According to r²SCAN, Cr2 Ni9 Sb1 (#123) has a magnetisation of 0.42 T and a spin polarisation at Fermi level of 52 %.
At the r²SCAN level, La1 Ni4 Pd8 (#139) shows a magnetisation of 0.28 T and a spin polarisation at Fermi level of -66 %.
According to r2SCAN+U+rVV10, Cl6 Cs1 Mo1 (#160) has a magnetisation of 0.046 T.
According to r²SCAN, Ga3 Ni12 W1 (#123) has a magnetisation of 0.077 T and a spin polarisation at Fermi level of -55 %.